Simulation summary

When the N$_\text{Se}$-Cl$_\text{Se}$ complex in cubic ZnSe (charge 0, atom: Zn with 1 N at 1.92 Å and 2 Se at 2.47 Å, 1.9 Å from the defect) is calculated with PBEsol ΔSCF on r2SCAN geometries (remark: such values missed their lab check, which had only other elements), the core-level Zn 2p binding-energy shift (relative to the perfect crystal) is 0.04 eV. We ran HSE06 ΔSCF on r2SCAN geometries on H$_\text{i}$ in zinc-blende ZnS (charge -1, atom: Zn with 1 H at 1.78 Å, 4 S at 2.35 to 2.67 Å and 1 Zn at 2.99 Å, 1.8 Å from the defect) (remark: such values missed their lab check, which had only other elements) and found that its core-level Zn 2p binding-energy shift (relative to the perfect crystal) is -0.85 eV. We ran HSE06 ΔSCF on r2SCAN geometries on a Zn atom (neighbours O at 1.92, 1.96, 2.00, 2.17 and 2.43 Å; nearest metal Zn at 2.92 Å; 2.42 Å from the defect) at interstitial H (charge +1; as a hydroxyl; nearest metals Zn at 2.4 Å, Zn at 2.5 Å, In at 2.6 Å, Zn at 2.6 Å and Zn at 3.0 Å) in indium zinc oxide (amorphous, 2 In per 1 Zn) (remark: not checked against measurements; a learned potential made the glass; without the cell's charged background, about 0.2 eV higher per unit of positive charge) and found that its core-level Zn 2p binding-energy shift (relative to its element's mean in the defect-free film) is 0.25 eV. We ran LAK ΔSCF on r2SCAN geometries on a Zn atom (neighbours O at 1.94, 1.95 and 2.15 Å; H at 1.62 Å; nearest metal Zn at 2.78 Å; 1.62 Å from the defect) at an O vacancy with one H 2.2 Å away (charge -1; as H on metal; the missing O was bonded to 2 Ga and 2 Zn; the metals nearest to the vacant site are Ga at 1.4 Å, Ga at 1.6 Å, Zn at 2.1 Å, Zn at 2.6 Å and Zn at 2.7 Å) in gallium zinc oxide (amorphous, 1 Ga per 1 Zn) (remark: not checked against measurements; a learned potential made the glass; metals trap two of the electrons; without the cell's charged background, about 0.2 eV higher per unit of positive charge) and found that its core-level Zn 2p binding-energy shift (relative to its element's mean in the defect-free film) is -0.20 eV. When the nearest metal to an H on metal at interstitial H (charge -1) in amorphous multicomponent oxide with In, Ga and Zn cations in a mole ratio of 5:1:3 is calculated with LAK ΔSCF on r2SCAN geometries (remark: not checked against measurements; a learned potential made the glass; without the cell's charged background, about 0.2 eV higher per unit of positive charge; some sites include a lasting rearrangement of the glass; most sites probably have a lower form), the core-level Zn 2p binding-energy shift (relative to its element's mean in the defect-free film, lowest of 11 sites where that is Zn) is -0.33 eV, the core-level Zn 2p binding-energy shift (relative to its element's mean in the defect-free film, highest of 11 sites where that is Zn) is 0.16 eV, the core-level Zn 2p binding-energy shift (relative to its element's mean in the defect-free film, mean over the 4 sites where it's bonded to 3 O and 1 H) is -0.06 eV and the core-level Zn 2p binding-energy shift (relative to its element's mean in the defect-free film, mean over the 7 sites where it's bonded to 4 O and 1 H) is -0.07 eV. When a Zn atom (with a share of the trapped electrons; neighbours O at 1.96, 2.05 and 2.19 Å; nearest metal Zn at 2.64 Å; 1.65 Å from the defect) at an O vacancy (charge 0; the missing O was bonded to 4 Zn; nearest metals Zn at 1.6 Å, Zn at 1.7 Å, Zn at 1.7 Å, Zn at 2.0 Å and Zn at 3.1 Å) in gallium zinc oxide (amorphous, 1 Ga per 5 Zn) is calculated with HSE06 ΔSCF on r2SCAN geometries (remark: not checked against measurements; a learned potential made the glass), the core-level Zn 2p binding-energy shift (relative to its element's mean in the defect-free film) is 0.78 eV. When a Zn atom (neighbours O at 1.91, 1.98, 2.02 and 2.10 Å; nearest metal In at 2.91 Å; 2.51 Å from the defect) at an O vacancy (charge +2; the missing O was bonded to 1 In and 3 Zn; nearest metals Zn at 2.5 Å, In at 2.8 Å, Zn at 2.9 Å, Zn at 3.0 Å and Zn at 3.1 Å) in amorphous In-Zn oxide (In:Zn = 1:2) is calculated with HSE06 ΔSCF on r2SCAN geometries (remark: not checked against measurements; a learned potential made the glass; without the cell's charged background, about 0.2 eV higher per unit of positive charge), the core-level Zn 2p binding-energy shift (relative to its element's mean in the defect-free film) is 0.72 eV. When a Zn atom (neighbours O at 1.94, 1.99 and 2.03 Å; H at 1.67 Å; nearest metal Zn at 2.69 Å; 1.67 Å from the defect) at an O vacancy with one H 2.1 Å away (charge -1; as H on metal; the missing O was bonded to 1 Ga and 3 Zn; the metals nearest to the vacant site are Ga at 1.5 Å, Zn at 1.7 Å, Zn at 1.8 Å, Zn at 2.0 Å and Zn at 3.3 Å) in amorphous multicomponent oxide with In, Ga and Zn cations in a mole ratio of 1:1:2 is calculated with HSE06 ΔSCF on r2SCAN geometries (remark: not checked against measurements; a learned potential made the glass; it may ionize in a larger cell; metals trap two of the electrons, and in HSE06 such forms are almost never as stable as charge +1; without the cell's charged background, about 0.2 eV higher per unit of positive charge), the core-level Zn 2p binding-energy shift (relative to its element's mean in the defect-free film) is -0.24 eV. We ran LAK ΔSCF on r2SCAN geometries on a Zn atom (neighbours O at 1.90, 1.92, 2.01 and 2.08 Å; nearest metal Ga at 3.01 Å; 2.35 Å from the defect) at an O vacancy (charge +2; the missing O was bonded to 2 In, 1 Ga and 1 Zn; nearest metals In at 2.3 Å, Zn at 2.3 Å, In at 2.9 Å, Ga at 2.9 Å and Ga at 3.4 Å) in amorphous In-Ga-Zn oxide (In:Ga:Zn = 2:3:1) (remark: not checked against measurements; a learned potential made the glass; without the cell's charged background, about 0.2 eV higher per unit of positive charge) and found that its core-level Zn 2p binding-energy shift (relative to its element's mean in the defect-free film) is -0.01 eV. We ran PBEsol ΔSCF on r2SCAN geometries on Se on As's site next to Zn on Ga's site in zinc-blende GaAs [F-43m] (charge 0, atom: Zn with 3 As at 2.42 Å and 1 Se at 2.58 Å, part of the defect) (remark: such values missed their lab check, which had only other elements; one k-point can split like atoms by about 0.3 eV) and found that its core-level Zn 2p binding-energy shift (relative to Zn on Ga's site at charge -1) is 0.45 eV. When a Zn atom (neighbours O at 1.94, 1.96 and 2.22 Å; H at 1.60 Å; nearest metal In at 2.79 Å; 1.6 Å from the defect) at an O vacancy with one H 2.9 Å away (charge -1; as H on metal; the missing O was bonded to 3 In and 1 Zn; the metals nearest to the vacant site are In at 1.9 Å, In at 2.1 Å, Zn at 2.2 Å, In at 2.2 Å and In at 3.6 Å) in amorphous multicomponent oxide with In, Ga and Zn cations in a mole ratio of 4:1:1 is calculated with HSE06 ΔSCF on r2SCAN geometries (remark: not checked against measurements; a learned potential made the glass; it may ionize in a larger cell; metals trap two of the electrons, and in HSE06 such forms are almost never as stable as charge +1; without the cell's charged background, about 0.2 eV higher per unit of positive charge), the core-level Zn 2p binding-energy shift (relative to its element's mean in the defect-free film) is -0.03 eV. We ran r2SCAN ΔSCF on a Zn atom (neighbours O at 1.90, 1.95, 2.00 and 2.03 Å; nearest metal Zn at 2.88 Å; 3.94 Å from the defect) at interstitial H (charge +1; as a hydroxyl; nearest metals Zn at 2.3 Å, Ga at 2.3 Å, Zn at 2.8 Å, Ga at 2.9 Å and Ga at 3.0 Å) in amorphous multicomponent oxide with In, Ga and Zn cations in a mole ratio of 1:3:2 (remark: not checked against measurements; a learned potential made the glass; includes a lasting rearrangement of the glass; without the cell's charged background, about 0.2 eV higher per unit of positive charge) and found that its core-level Zn 2p binding-energy shift (relative to its element's mean in the defect-free film) is 0.31 eV.